Simulation summary

* a-InGaZnO<sub>4</sub> (low density, 5.24 g/cc), O atom (bonded to 2 In and 1 Ga; 2.98 Å from the defect) at an O vacancy holding one H (charge +1; as H on metal; the missing O was bonded to 2 In and 2 Zn; nearest metals In at 2.2 Å, Zn at 2.3 Å, Zn at 3.2 Å, In at 3.3 Å and Ga at 3.5 Å): LAK on r2SCAN geometries (remark: such values missed their lab check; a learned potential made the glass; includes a lasting rearrangement of the glass) ¹⁷O quadrupolar coupling constant C_Q 4.98 MHz